Formula & Symmetry & expt. & Functional & Result \\
\hline
BaSrHfZrO6 & Pmmm & - & PBE0 & calculated E$_{gap}$ 5.74 eV \\
AlCuRe$_2$ & Pmmm & - & MACE-MPA-0 (machine-learned potential) & lowest Γ-point phonon frequency excluding acoustic modes (imaginary reported as negative) -68.42 cm-1 \\
AlWCo6 & P-6m2 & - & DFT (PBEsol) & calculated E$_{gap}$ 0.00 eV \\
anatase-type SnO$_2$ & - & SnO2 (P42/mnm): band gap 3.7 eV (n-type) & PBE0 & calculated E$_{gap}$ 4.04 eV \\